Calculations on an N atom (bonded to 2 C and Si, and to Si of the surface) of intact adsorbed SiMe3(NMe2) on beta-Si3N4 (10-10) (clean surface) (0.76 nm⁻² coverage) with PBEsol ΔSCF on r2SCAN+rVV10 geometries (remark: not checked against measurements; a bond of the surface opens) yield a N 1s BE shift referenced to N attached to 2 C and one Si in TMSDMA vapor of 2.71 eV.
With PBEsol ΔSCF on r2SCAN+rVV10 geometries, we obtain for an N atom (bonded to 2 C and W, and to Ru of the surface) of intact adsorbed W(NtBu)2(NMe2)2 on bare Ru(0001) slab (0.63 nm⁻² coverage) (remark: not checked against measurements; partly dissociated, with a bond stretched by over 18%; at best metastable, as a reacted form is lower) a core-level N 1s binding-energy shift (relative to N bonded to 2 C and W in gaseous W(NtBu)2(NMe2)2, after adding the adsorbate-free surface's work function) of -0.08 eV.
With HSE06 ΔSCF on r2SCAN geometries, we obtain for the (Be_{Ga} + P_{N}) complex in gallium mononitride (charge +1, atom: N with 1 Be at 1.73 Å, 1 P at 1.89 Å and 2 Ga at 2.04 to 2.05 Å, 1.7 Å from the defect) (remark: such values missed their lab check) a ΔE_B(N 1s) relative to the perfect crystal of 1.12 eV.
Calculations on an N atom (in C6H20AlN3; bonded to 2 C and Al) of reacted Al(NMe2)3 (turned into C6H20AlN3 (with H2 from the slab, on O)) on alpha-quartz SiO2(0001) bearing 9.7 geminal silanol groups per square nanometer (0.70 nm⁻² coverage) with HSE06 ΔSCF on r2SCAN+rVV10 geometries (remark: not checked against measurements; other products may be lower) yield a N 1s core-level shift vs. N bonded to 2 C and Al in gaseous tris(dimethylamido)aluminum of 0.45 eV.
With r2SCAN ΔSCF, we obtain for an N atom (bonded to 6 Ti at 2.09 to 2.14 Å; 3.1 Å from the defect's centre; 4.3 Å into the electrode from the electrode's outer plane) at an N vacancy (4.3 Å into the electrode from the electrode's outer plane) in a stack of O-enriched TiN(001)/monoclinic ZrO2(010)/TiN(001) heterostructure (O excess of 5.5 nm⁻²) (remark: atoms' shifts narrowly missed their lab check; one small model of the interface) a ΔE_B(N 1s) relative to the same atom in the defect-free system of 0.13 eV.
Calculations on an N atom (bonded to 3 H, and to Ti of the surface) of intact adsorbed NH3 on hydroxylated anatase TiO2(001), with 4.7 terminal OH per nm² (coverage 0.78 per nm²) with HSE06 ΔSCF on r2SCAN+rVV10 geometries (remark: not checked against measurements; the real surface's full reconstruction is left out; at best metastable, as a reacted form is lower) yield a N 1s XPS peak shift in binding energy, referenced to N with 3 bonded H neighbours in NH3 vapour of 0.47 eV.
With PBEsol ΔSCF on r2SCAN geometries, we obtain for an N atom (bonded to 6 Ti at 2.02 to 2.15 Å; 3.0 Å from the defect's centre; 2.1 Å into the electrode from the electrode's outer plane) at C on N's site (in the electrode's outer plane) in a stack of HfO2 (monoclinic, (010) orientation) between TiN(001) electrode layers (remark: atoms' shifts narrowly missed their lab check; one small model of the interface; the stack has a lower, rebuilt form) a ΔE_B(N 1s) relative to the same atom in the defect-free system of -0.06 eV, an initial-state contribution to the N 1s core-level shift relative to the same atom without the defect of -0.06 eV and a ΔE_B^final(N 1s), screening term only, vs. the same atom without the defect of 0.00 eV.
Calculations on an N atom (in C8H25HfN4; bonded to H, 2 C and Hf; donating an H bond to O) of reacted Hf(NMe2)4 (turned into C8H25HfN4 (with H from the slab, on N and O)) on aminated m-HfO2(001) with 3.8 bridging NH2/nm² and 3.8 bridging OH/nm² (0.95 nm⁻² coverage) with PBEsol ΔSCF on r2SCAN+rVV10 geometries (remark: not checked against measurements; the surface is metastable, as it has a lower form; other products may be lower) yield a N 1s XPS peak shift in binding energy, with N bonded to 2 C and one Hf in vapor-phase Hf(NMe2)4 set to zero of 0.84 eV.
Calculations on an N atom (bonded to 1 H at 1.02 Å and 2 Si at 1.71 to 1.75 Å; 3.2 Å from the defect's centre; 2.2 Å into the amorphous Si3N4 from the interface at the N face (000-1) of GaN) at an N vacancy (charge +3; 5.3 Å into the amorphous Si3N4 from the interface at the N face (000-1) of GaN) in a stack of slab of GaN with Si3N4-covered polar faces with HSE06 ΔSCF (remark: atoms' shifts narrowly missed their lab check; one small model of the interface; includes a wider rearrangement of the stack; includes this model's interface dipole) yield a shift in the nitrogen 1s core-electron binding energy from its mean inside the pristine GaN of 1.10 eV.
With PBEsol ΔSCF on r2SCAN geometries, we obtain for the (Cu_{Ga} + N_{As}) complex in gallium monoarsenide (charge -2, atom: N with 3 Ga at 1.99 Å and 1 Cu at 2.10 Å, part of the defect) (remark: such values missed their lab check; one k-point can split like atoms by about 0.3 eV) a N 1s XPS chemical shift vs. N on the As site (q = 0) of -0.82 eV.
Calculations on an N atom (bonded to 2 H and N; one of 2 alike) of gaseous hydrazine (N2H4) (isolated molecule) with all-electron r2SCAN ΔSCF on r2SCAN+rVV10 geometries yield a N 1s XPS peak shift in binding energy, referenced to N with 3 bonded H neighbours in NH3 vapour of 0.43 eV.
Calculations on an N atom (bonded to 2 C and Ta) of intact adsorbed Ta(NtBu)(NEt2)3 on NiSi(010) (clean surface, Pnma indexing, b = shortest axis) (0.44 nm⁻² coverage) with PBEsol ΔSCF on r2SCAN+rVV10 geometries (remark: not checked against measurements; the thin slab distorts; the surface is metastable, as it has a lower form) yield a core-level N 1s binding-energy shift (relative to N bonded to 2 C and Ta in gaseous Ta(NtBu)(NEt2)3, after adding the adsorbate-free surface's work function) of 0.49 eV.
With r2SCAN ΔSCF, we obtain for B on Al's site next to Ca on Al's site in wurtzite AlN in P63mc (charge -1, atom: N with 1 B at 1.45 Å, 2 Al at 1.87 Å and 1 Ca at 2.24 Å, 1.5 Å from the defect) (remark: such values missed their lab check) a ΔE_B(N 1s) relative to the perfect crystal of -0.69 eV, an initial-state contribution to the N 1s core-level shift relative to the perfect crystal of -0.74 eV and a core-hole screening component of the nitrogen 1s XPS chemical shift vs. the defect-free crystal of 0.05 eV.
Calculations on an N atom (bonded to 1 Al at 1.83 Å and 3 Ga at 1.96 to 2.06 Å; 2.8 Å from the defect's centre; 1.2 Å into the Al0.25Ga0.75N from the interface at the metal face (0001) of Al0.25Ga0.75N) at a Ga dangling bond (backed by three N) with added F (charge 0; 0.2 Å into the Al0.25Ga0.75N from the interface at the metal face (0001) of Al0.25Ga0.75N) in a stack of slab of Al0.25Ga0.75N with SiO2-covered polar faces with HSE06 ΔSCF (remark: atoms' shifts narrowly missed their lab check; one small model of the interface) yield a ΔE_B(N 1s) relative to the same atom in the defect-free system of 0.41 eV.
Calculations on an N atom (bonded to 1 B at 1.51 Å and 2 Si at 1.74 to 1.77 Å; bonded to the added B; 2.8 Å into the amorphous Si4O5N2 from the interface) at a Si dangling bond (backed by two N and one O) with B in place of the Si (charge 0; 4.0 Å into the amorphous Si4O5N2 from the interface) in a stack of Si4O5N2-covered Si(001) with PBEsol ΔSCF on HSE06 geometries (remark: atoms' shifts narrowly missed their lab check; one small model of the interface) yield a ΔE_B(N 1s) referenced to the average line position inside the a-Si4O5N2 layer without the defect of 0.09 eV, a N 1s core-level shift in the initial-state approximation, relative to the average for atoms inside the amorphous Si4O5N2 in the absence of the defect of 0.44 eV and a final-state term in ΔE_B(N 1s), taking the interior mean of the defect-free amorphous Si4O5N2 as zero of -0.35 eV.
Calculations on an N atom (bonded to 4 Ga at 1.86 to 1.99 Å; 3.1 Å from the defect's centre; 1.4 Å into the GaN from the interface at the Ga face (0001) of GaN) at an N vacancy (charge +3; 3.9 Å into the GaN from the interface at the Ga face (0001) of GaN) in a stack of slab of GaN with SiO2-covered polar faces with r2SCAN ΔSCF on HSE06 geometries (remark: atoms' shifts narrowly missed their lab check; one small model of the interface; an unsure alignment) yield a ΔE_B(N 1s) relative to the same atom in the defect-free system of 1.45 eV.
Calculations on an N atom (bonded to 3 C and Al) of intact adsorbed AlH3(NEtMe2) on bare Cu(111) (coverage 1.14 per nm²) with RPBE ΔSCF on r2SCAN+rVV10 geometries (remark: not checked against measurements; at best metastable, as a reacted form is lower; the hole is probably overscreened in this small cell) yield a core-level N 1s binding-energy shift (relative to N bonded to 3 C and Al in gaseous AlH3(NEtMe2), after adding the adsorbate-free surface's work function) of -0.36 eV.
Calculations on an N atom (bonded to 1 Al at 1.90 Å and 3 Ga at 1.94 to 1.97 Å; 3.2 Å from the defect's centre; 1.6 Å into the Al0.25Ga0.75N from the interface at the N face (000-1) of GaN) at an N vacancy (charge +1; 1.6 Å into the Al0.25Ga0.75N from the interface at the N face (000-1) of GaN) in a stack of coherently strained Al0.25Ga0.75N on GaN(0001) with HSE06 ΔSCF (remark: atoms' shifts narrowly missed their lab check; one small model of the interface; the alloy is an ordered stand-in) yield a ΔE_B(N 1s) relative to the same atom in the defect-free system of 0.42 eV.
Calculations on an N atom (in H3N2; bonded to H and N, and to 2 Pt of the surface) of the adsorbed product of the step N2H4 → NHNH2* + H* (N2H4 dissociates at a bond to H) on bare Pt(111) slab (0.94 nm⁻² coverage) with r2SCAN ΔSCF on r2SCAN+rVV10 geometries (remark: not checked against measurements; the program warned about the relaxation's electronic state; the product may have lower forms) yield a N 1s CLS (reference: N bonded to 2 H and N in N2H4 gas, adsorbate-free surface WF added) of -0.66 eV, a N 1s core-level shift in the initial-state approximation (referenced to N bonded to 2 H and N in gas-phase N2H4, with the pre-adsorption work function added) of 3.92 eV and a final-state contribution ΔE_final to the N 1s BE shift from N bonded to 2 H and N in gaseous N2H4 (vacuum-referenced by adding the adsorbate-free surface's work function) of -4.58 eV.
Calculations on an N atom (bonded to 5 Ta at 2.08 to 2.22 Å; 2.1 Å from the defect's centre; 1.5 Å into the electrode from the electrode's outer plane) at interstitial H (3.2 Å into the electrode from the electrode's outer plane) in a stack of TaN(001)/a-HfO2/TaN(001) stack with 4.8 extra O atoms per nm² with PBEsol ΔSCF on r2SCAN geometries (remark: atoms' shifts narrowly missed their lab check; one small model of the interface; the stack has a lower, rebuilt form) yield a ΔE_B(N 1s) relative to the same atom in the defect-free system of -0.82 eV, an initial-state contribution to the N 1s core-level shift relative to the same atom without the defect of -0.94 eV and a ΔE_B^final(N 1s), screening term only, vs. the same atom without the defect of 0.12 eV.
With HSE06 ΔSCF on r2SCAN+rVV10 geometries, we obtain for an N atom (in C6H18N3Ti; bonded to 2 C and Ti, and to Ga of the surface) of the adsorbed product of the step O-H* + Ti(NMe2)4 → O-Ti(NMe2)3* + HNMe2 on hydroxylated β-Ga2O3(010), with 5.8 terminal OH and 5.8 bridging OH per nm² (coverage 0.73 per nm²) (remark: not checked against measurements; the product may have lower forms) a N 1s core-electron binding energy shift ΔCEBE relative to N with 2 C and Ti as bonded neighbours in Ti(NMe2)4 vapour of 0.02 eV.
With PBEsol ΔSCF on r2SCAN+rVV10 geometries, we obtain for an N atom (in C6H18N3Ta; bonded to 2 C and Ta; N-C 1.45 Å, N-Ta 1.99 Å; one of 2 alike) of the adsorbed product of the step O-H* + O-Ta(NMe2)4* → (O)2Ta(NMe2)3* + HNMe2 (earlier: Ta(NMe2)5 binds at O-H and loses NMe2 as HNMe2) on am-InGaZnO4 with a surface OH concentration of 6.9 per nm² (0.86 nm⁻² coverage) (remark: not checked against measurements; one small patch, and a learned potential made the glass; the surface is metastable, as it has a lower form; the product may have lower forms) a shift of the N 1s binding energy relative to N bonded to 2 C and Ta in gaseous Ta(NMe2)5, mean over 5 alike atoms of 0.36 eV.
Calculations on an N atom (bonded to 2 C and Si, and to Mo of the surface) of intact adsorbed SiH2(NMe2)2 on bare Mo(110) slab (0.89 nm⁻² coverage) with RPBE ΔSCF on r2SCAN+rVV10 geometries (remark: not checked against measurements) yield a core-level N 1s binding-energy shift (relative to N bonded to 2 C and Si in gaseous SiH2(NMe2)2, after adding the adsorbate-free surface's work function) of -0.59 eV.
With HSE06 ΔSCF, we obtain for an N atom (bonded to 1 H at 1.02 Å and 2 Si at 1.75 Å; 4.6 Å from the defect's centre; 4.6 Å into the amorphous Si2N2O from the other interface) at an O vacancy (charge 0; 2.8 Å into the amorphous Si2N2O from the interface) in a stack of Si2N2O-covered Si(001) (remark: atoms' shifts narrowly missed their lab check; one small model of the interface) a ΔE_B(N 1s) referenced to the average line position inside the a-Si2N2O layer without the defect of 0.58 eV.